Computed values

| formula | case | method | remark | result |
|---|---|---|---|---|
| bare Si0.5Ge0.5(100) in the p(2×2) buckled-dimer reconstruction | surface Si atom (bonded to 2 Si and Ge, and to Cl of the adsorbate; 0.7 Å below the adsorbate-free surface's top heavy atom) beside reacted AlMe2Cl (split into CH3AlCl (on Ge and Si) and CH3 (on Si)), adsorbed at a surface density of 0.82 × 10¹⁴ per cm² | r²SCAN ΔSCF on r²SCAN+rVV10 geometries | its lab check passed, but had no case like this; one random arrangement of the alloy; other products may be lower | binding energy Eb of the silicon 2p3/2 level with respect to the vacuum level of the surface without adsorbates (calibrated to one measured line) 104.96 eV; Si 2p3/2 relative binding energy (substrate line set to zero) 0.75 eV; Si 2p3/2 CLS in the initial-state approximation, relative to the substrate peak 0.71 eV; core-hole screening contribution to the Si 2p3/2 BE shift relative to the substrate signal 0.04 eV |
| hydroxylated α-quartz SiO2(0001) (9.7 geminal OH/nm²) | Si atom (in Cl5Si2; bonded to 3 Cl and Si) of the adsorbed product of the step O-H* + Si2Cl6 → O-Si(SiCl3)Cl2* + HCl (SiCl3 = trichlorosilyl), adsorbed at a surface density of 0.70 × 10¹⁴ per cm² | PBEsol ΔSCF on r²SCAN+rVV10 geometries | its lab check passed, but had no case like this; the product may have lower forms | binding energy Eb of the silicon 2p3/2 level with respect to the vacuum level of the surface without adsorbates (calibrated to one measured line) 108.46 eV; Si 2p3/2 relative binding energy (substrate line set to zero) 0.02 eV |
| fluorinated monoclinic HfO2(-111), with 18.3 F per nm² | Si atom (bonded to H and 3 C) of intact adsorbed SiHMe3, coverage 0.76 per nm² | HSE06 ΔSCF on r²SCAN+rVV10 geometries | its lab check passed, but had no case like this; the surface is metastable, as it has a lower form; a bond of the surface opens | binding energy Eb of the silicon 2p3/2 level with respect to the vacuum level of the surface without adsorbates (calibrated to one measured line) 106.47 eV |
| Si(111) with a full monolayer of H, one bound to each top Si atom | surface Si atom (bonded to H and 3 Si, and to B of the adsorbate; level with the adsorbate-free surface's top heavy atom) beside intact adsorbed BH3, adsorbed at a surface density of 0.87 × 10¹⁴ per cm² | PBEsol ΔSCF on r²SCAN+rVV10 geometries | its lab check passed, but had no case like this | binding energy Eb of the silicon 2p3/2 level with respect to the vacuum level of the surface without adsorbates (calibrated to one measured line) 104.96 eV; Si 2p3/2 relative binding energy (substrate line set to zero) 0.83 eV |
| pristine (10-10) facet of β-phase Si3N4 | Si atom (in SiH3; bonded to 3 H, and to N of the surface) of reacted SiH4 (split into SiH3 (on N) and H (on Si)), adsorbed at a surface density of 0.76 × 10¹⁴ per cm² | PBEsol ΔSCF on r²SCAN+rVV10 geometries | its lab check passed, but had no case like this; other products may be lower | binding energy Eb of the silicon 2p3/2 level with respect to the vacuum level of the surface without adsorbates (calibrated to one measured line) 106.44 eV; Si 2p3/2 relative binding energy (substrate line set to zero) -0.83 eV |
| bare C54-TiSi2(001) | surface Si atom (bonded to Si and 2 Ti, and to O and C of the adsorbate; 0.2 Å below the adsorbate-free surface's top heavy atom) beside reacted Mo(CO)6 (split into C6MoO5 (on Si and Ti) and O (on Si and Ti)), coverage 0.64 per nm² | RPBE ΔSCF on r²SCAN+rVV10 geometries | its lab check passed, but had no case like this; the thin slab distorts; the surface is metastable, as it has a lower form; other products may be lower | EB(Si 2p3/2) (EF = 0, calibrated to one experimental line) 100.12 eV; Si 2p3/2 relative binding energy (substrate line set to zero) 1.04 eV |
| 4H-SiC(000-1), with one H on each top C atom | surface Si atom (bonded to 3 C, and to O of the adsorbate; 0.5 Å below the adsorbate-free surface's top heavy atom) beside adsorbed atomic O, coverage 1.02 per nm² | HSE06 ΔSCF on r²SCAN+rVV10 geometries | at best metastable, as a reacted form is lower; a bond of the surface opens | binding energy Eb of the silicon 2p3/2 level with respect to the vacuum level of the surface without adsorbates (calibrated to one measured line) 103.91 eV; Si 2p3/2 relative binding energy (substrate line set to zero) 0.46 eV |
| clean NiSi(010) (Pnma setting, b the shortest axis) | surface Si atom (bonded to 4 Ni and Si, and to N of the adsorbate; level with the adsorbate-free surface's top heavy atom) beside intact adsorbed SiH3(NMe2), adsorbed at a surface density of 0.89 × 10¹⁴ per cm² | RPBE ΔSCF on r²SCAN+rVV10 geometries | its lab check passed, but had no case like this; the thin slab distorts; the surface is metastable, as it has a lower form | EB(Si 2p3/2) (EF = 0, calibrated to one experimental line) 100.24 eV; Si 2p3/2 relative binding energy (substrate line set to zero) 0.57 eV |
| bare Pd(111) | Si atom (in Cl3Si; bonded to 3 Cl, and to 3 Pd of the surface) of reacted SiCl4 (split into Cl3Si (on Pd) and Cl (on Pd)), coverage 0.95 per nm² | r²SCAN ΔSCF on r²SCAN+rVV10 geometries | its lab check passed, but had no case like this; other products may be lower | EB(Si 2p3/2) (EF = 0, calibrated to one experimental line) 101.07 eV |